Computed values

| Crystal | System | Theory | Remark | +1/0 trap level above the valence band edge of 4H-SiC [eV] | 0/-1 trap level above the valence band edge of 4H-SiC [eV] |
|---|---|---|---|---|---|
| C on Si's site with added F near the interface of nitrided SiO2 on the polar faces of 4H-SiC | 5.8 Å into the 4H-SiC from interface 1, the Si face, (0001), of 4H-SiC against nitrided SiO2 | r2SCAN | one site in one model; a metastable level in HSE06; the same calculation in HSE06 missed its lab check | 1.62 | 1.29 |